First-principles data

As1 Sc2 [Pnma] / DFT-r2SCAN / nearest-neighbour bond length d(Sc–As) 2.73 angstrom
MgAu7 [I4/mmm] / DFT-r2SCAN / volume-normalized absorption cross section of a small nanosphere in water (400–700 nm) 29 μm²/μm³ / volume-normalized absorption cross section of a small nanosphere in water (700–1350 nm) 1.5 μm²/μm³
Cu2 Ni1 Se4 Sn1 [P1] / DFT-r2SCAN / electron effective mass m* 4.00 m0
CeI3Br [Cmcm] / r²SCAN+rVV10 / occupied Br 4p band center relative to the valence band maximum -1.65 eV